DFT results

r2SCAN+rVV10 gives the reaction O-AlH2(NMe3)* + H2O → O-AlH(OH)(NMe3)* + H2 (co-reactant's ligand exchange; following O-H* + AlH3(NMe3) → O-AlH2(NMe3)* + H2; the grafted Al is bonded to one O and one OH of the surface) on α-Al2O3(0001) hydroxylated to 15.3 bridging OH/nm² (periodic cell with a 1.37 nm² cross section) (remark: charges from the smooth valence density) a net Bader charge of the reacting Al at the TS of 2.42 e and a net Bader charge of the reacting O at the TS of -1.30 e.
r2SCAN+rVV10 gives the ligand transfer F* + HBr → Br* + HF, which hands Br to a top Al atom (originally bonded to 4 F and 2 O) on non-crystalline AlOF (lateral cell area of 1.39 nm²) (remark: one site of one small amorphous model; the starting site has a lower form) a Bader charge on the reacting Al atom in the transition state of 2.61 e, a Bader charge on the reacting F atom in the transition state of -0.81 e, a Bader charge on the reacting H atom in the transition state of 0.65 e and a Bader charge on the reacting Br atom in the transition state of -0.67 e.
r2SCAN+rVV10 gives the ligand transfer F* + Ga(NMe2)3 → NMe2* + GaF(NMe2)2, which hands NMe2 to a top Al atom (originally bonded to 5 F) on (01-12) surface of α-AlF3 at its pentacoordinate site (lateral cell area of 1.92 nm²) (remark: the saddle may be that of another motion) a Bader charge on the reacting Al atom in the transition state of 2.63 e, a Bader charge on the reacting F atom in the transition state of -0.81 e, a Bader charge on the reacting Ga atom in the transition state of 1.73 e and a Bader charge on the reacting N atom in the transition state of -1.40 e.